First-principles data

With rev-vdW-DF2, we obtain for the reaction Ru(CH2CHCHCH2)(PhEt)* → Ru(cyclo[C(CHCH3)CHCHCHCHCH])(CH2CHCHCH2)* + H* on Ru(10-11) (PhEt: ethylbenzene) (remark: the barrier may be far too high, as the path may not begin at the reactant's lowest pose) a C-H distance in the transition state (breaking bond) of 1.56 Å, a magnitude of the transition state's imaginary frequency (rigid slab) of 801 cm-1, a net Bader charge on the adsorbate in the transition state of -0.75 e and a zero-point correction to the forward barrier of -0.15 eV.